Calculated properties

r2SCAN+rVV10 gives NH3 adsorbed on Si(100)-(2×1), with one Cl on each dimer atom (coverage 0.85 per nm², intact) (remark: not checked against measurements) an E_ad (negative values indicate attraction to the surface) of -0.25 eV.
RPBE//rev-vdW-DF2 gives CH2CHCCH adsorbed on the Co/Si termination of CoSi2(110) (remark: the same calculation in rev-vdW-DF2 missed its lab check) an adsorption energy, with more negative values meaning stronger binding of -1.72 eV and a formation energy relative to CH4(g) and H2(g) of 5.40 eV.
r2SCAN+rVV10 predicts that ZnMe2 adsorbed on hydroxylated wurtzite ZnO(10-10), with 3.0 terminal OH, 3.0 bridging OH and 3.0 H2O per nm² (not dissociated, surface concentration 0.75E14 cm-2) (remark: not checked against measurements) has an E_ad (negative values indicate attraction to the surface) of -0.62 eV.
rev-vdW-DF2 predicts that Al(CH3CH(CH2)CH3)2(EtCp) adsorbed on Al/Ni-terminated NiAl(110) (remark: this method missed its lab check; some starts fell apart, so it may be short-lived) has an adsorption energy, with more negative values meaning stronger binding of -1.23 eV and an E_f [reference phases: Al(s), CH4(g), H2(g)] of 10.81 eV.